Compound & Case & Theory & Remark & Solute binding energy relative to a substitutional site in bulk Cu, negative if bound [eV] \\
\hline
bismuth impurity at the CSL Σ9 (221)[1$\bar{1}$0] symmetric tilt boundary in fcc copper & substituted for Cu where the boundary is most open, one solute atom per 0.77 nm² of grain boundary & r²SCAN & this method missed its lab check & -0.64 \\